At the harmonic transition-state theory on optB88-vdW//rev-vdW-DF2 level, the reaction Ir(CH2CHCHCH2)(Cp)* + O* → Ir(cyclo[CCHCHCHCH])(CH2CHCHCH2)* + OH* on Ir(100) (remark: the same calculation in rev-vdW-DF2 missed its lab check on barriers) shows a 200 °C forward rate constant per site at unit coverages, log10(k/s⁻¹) of 11.8, a 300 °C forward rate constant per site at unit coverages, log10(k/s⁻¹) of 11.9 and a 400 °C forward rate constant per site at unit coverages, log10(k/s⁻¹) of 11.9.

According to harmonic transition-state theory on optB88-vdW//rev-vdW-DF2, the surface reaction SiHCl3_ads → SiHCl2_ads + Cl_ads on single-crystal Rh(100) (remark: the same calculation in rev-vdW-DF2 missed its lab check on barriers; it probably has a faster way to split; further bonds break past the saddle) has a log10 kf(200 °C) in s⁻¹ of 10.9, a log10 kf(300 °C) in s⁻¹ of 11.1, a log10 kf(400 °C) in s⁻¹ of 11.3, a log10 of the backward rate constant in site⁻¹ s⁻¹ at 300 °C and unit coverages of -5.1 and a log10 of the reactive sticking coefficient at 300 °C of -0.1.

At the harmonic transition-state theory on optB88-vdW//rev-vdW-DF2 level, the reaction H2* → 2 H* on Mo(321) precovered with 2.4 acac per nm² (1.67 nm² cell, acac: acetylacetonate) (remark: the same calculation in rev-vdW-DF2 missed its lab check on clean surfaces' barriers; it may split as it lands) shows a log10 kf(200 °C) in s⁻¹ of 13.0, a log10 kf(300 °C) in s⁻¹ of 13.0 and a log10 kf(400 °C) in s⁻¹ of 13.0.

According to harmonic transition-state theory on optB88-vdW//rev-vdW-DF2, the reaction Ru(C2H5)Cp(CO)* → Ru(C2H5)(CO)* + (Cp)* on Ru(10-11) (remark: the same calculation in rev-vdW-DF2 missed its lab check on barriers; a bond is so stretched that an adsorbate may be little more than its pieces; only an estimate, as no saddle converged) has a log10 kf(200 °C) in s⁻¹ of 11.9, a log10 kf(300 °C) in s⁻¹ of 12.0 and a log10 kf(400 °C) in s⁻¹ of 12.1.

At the harmonic transition-state theory on rev-vdW-DF2 level, the surface dissociation step CH2C(C)O* + * → CHC(C)O* + H* on Al/Ru-terminated RuAl(110) (remark: this method missed its lab check on barriers) shows a log10 kf(200 °C) in s⁻¹ of 2.3, a log10 kf(300 °C) in s⁻¹ of 4.1, a log10 kf(400 °C) in s⁻¹ of 5.5 and a log10 of the backward rate constant in site⁻¹ s⁻¹ at 300 °C and unit coverages of 5.8.